DFT results

Q: What does DFT-r2SCAN give for Si (silicon) in Fd3̄m, cubic (under hydrostatic tension)?
A: The Si–Si bond length (most elongated bond, mean linear strain ε = 10%) is 2.591 angstrom, the Si–Si bond length (most elongated bond, mean linear strain ε = 12%) is 2.638 angstrom, the Si–Si bond length (most elongated bond, mean linear strain ε = 14%) is 2.685 angstrom, the Si–Si bond length (most elongated bond, mean linear strain ε = 16%) is 2.732 angstrom and the Si–Si bond length (most elongated bond, mean linear strain ε = 18%) is 2.780 angstrom.